Calculated properties

crystal; system; method; remark; result
Ru-decorated Σ3(112)/[1-10] STGB in fcc-Rh; solute coverage 1.41 atoms/nm²; RPBE; "the same calculation in r2SCAN missed its lab check; the solute's site lies off the boundary plane"; min. E_seg, E(most stable segregation site) − E(most stable site in bulk Rh) -0.02 eV
P migration along the coincidence-lattice interface of Rh(111) with Si-terminated 3C-SiC(111); 4:3 coincidence cell, rotation angle 30°, SiC strained by 0.7% and 0.7%; DFT (PBEsol); "the same calculation in r2SCAN missed its lab check; an idealized interface"; segregation energy, E_seg, with respect to the most stable bulk site in Rh (negative for attraction) -0.40 eV